LaY3Mn4Si4 (space group P4mm, no. 99) was studied in r²SCAN+rVV10, where its formation energy from the elements equals -0.66 eV/atom.

Within r²SCAN, Y6MnSi2S14 (space group P3, no. 143) is found to have a formation energy from the elements of -1.88 eV/atom.

ScCu3 (space group Pmmn) was studied in r²SCAN, where its formation energy from the elements equals -0.19 eV/atom.

RaCu2O3 (space group Cmmm, no. 65) was studied in r²SCAN+U, where its formation energy from the elements equals -1.46 eV/atom.

Within PBE0, Ba3Hf2O7 (space group I4/mmm, no. 139) is found to have a formation energy from the elements of -3.35 eV/atom.

Within r²SCAN+U, Fe9Ga7O24 (space group P1, no. 1) is found to have a formation energy from the elements of -1.89 eV/atom.

Within r²SCAN+U, Fe3Ga2(PO4)4 (space group P-1, no. 2) is found to have a formation energy from the elements of -2.25 eV/atom.

LiSrCd4 (space group P6/mmm, no. 191) was studied in r²SCAN, where its formation energy from the elements equals -0.29 eV/atom.

Sc3S2 (space group R-3m, no. 166) was studied in r²SCAN+rVV10, where its formation energy from the elements equals -1.72 eV/atom.

Within r²SCAN+D4, PtTe (space group R-3m, no. 166) is found to have a formation energy from the elements of -0.38 eV/atom.

La3PtSi2 (space group Pnma, no. 62) was studied in r²SCAN, where its formation energy from the elements equals -0.95 eV/atom.

Within r²SCAN, SrAgGe (space group P-6m2) is found to have a formation energy from the elements of -0.47 eV/atom.

HgZnTeS (space group R3m, no. 160) was studied in r²SCAN, where its formation energy from the elements equals -0.37 eV/atom.

Within r²SCAN, Nb2RuB2 (space group P4/mnc, no. 128) is found to have a formation energy from the elements of -0.69 eV/atom.

NdCo2AsN (space group Cmcm) was studied in r²SCAN, where its formation energy from the elements equals -0.74 eV/atom.

Na2AsTe2 (space group P212121, no. 19) was studied in r²SCAN+rVV10, where its formation energy from the elements equals -0.68 eV/atom.